r²SCAN+rVV10 gives Cs$_2$Pt$_3$SnTe$_6$ (R-3m, rhombohedral) a mean atomic volume of 33.1 Å^3/atom.
r²SCAN+rVV10 gives Ga$_3$OCl$_5$ (P-1, triclinic) an enthalpy of formation of -1.40 eV/atom.
DFT-HSE06 gives WBO4 (Amm2) a calculated E$_g$^dir of 2.46 eV and a calculated band-gap energy (incl. SOC) of 1.84 eV.
r²SCAN+rVV10 gives the (010) facet of LiGa$_6$Si (Imma, orthorhombic) a work function Φ of 4.64 eV.
r²SCAN+U gives h-MnScO$_3$ a mean atomic volume of 11.0 Å^3/atom.
r²SCAN+rVV10 gives the (001) facet of CsNa$_8$Br (P4mm, tetragonal) a surface formation energy of 0.16 J m⁻².
Boltzmann equation in r²SCAN+U predicts that KMn$_2$FeO$_6$ (C2/m, monoclinic) (temperature: 300) has a mean phonon Γ/ω (r2SCAN+U, 300 K) of 1.3 % and a proportion of κ$_{lat}$ due to intermode phonon tunnelling at 300 K (Boltzmann transport, r²SCAN+U) of 2.30 %.
DFT-r2SCAN gives the (010) facet of InBr (Cmcm, orthorhombic) an E$_{vac}$ − E$_{VBM}$ of 4.61 eV.